Computed values

Q: What does r2SCAN give for LiVS2 (P31m)?
A: The G is 45 GPa and the Young's modulus (Y) is 112 GPa.

Task: estimate the r2SCAN result for Li2B4O7 (I41cd).
Answer: G 46 GPa and Young's modulus (Y) 100 GPa

Task: estimate the r²SCAN+D4 result for PtSe (P42/mmc).
Answer: G 24 GPa and Young's modulus (Y) 68 GPa

Q: What does r²SCAN+rVV10 give for Ba4In8AsP7 (P3m1)?
A: The G is 34 GPa and the Young's modulus (Y) is 85 GPa.

Task: estimate the r2SCAN result for TiMnH4 (P4/mmm).
Answer: G 56 GPa and Young's modulus (Y) 140 GPa

Task: estimate the r2SCAN result for Nb19Ge5 (P2/m).
Answer: G 75 GPa and Young's modulus (Y) 198 GPa

Q: What does r²SCAN+U give for LiCr(SeO3)2 (P3)?
A: The G is 42 GPa and the Young's modulus (Y) is 100 GPa.

Q: What does PBEsol give for GaV12O6 (R-3)?
A: The G is 38 GPa and the Young's modulus (Y) is 107 GPa.

Task: estimate the r2SCAN result for LuSc6Se8 (Fm-3m).
Answer: G 50 GPa and Young's modulus (Y) 123 GPa

Task: estimate the r2SCAN result for Nb3C2N (P63/mmc).
Answer: G 180 GPa and Young's modulus (Y) 452 GPa

Q: What does r2SCAN give for Sr4PbO5 (I4)?
A: The G is 51 GPa and the Young's modulus (Y) is 129 GPa.

Task: estimate the r²SCAN+rVV10 result for MgCdI4 (P-3m1).
Answer: G 10 GPa and Young's modulus (Y) 25 GPa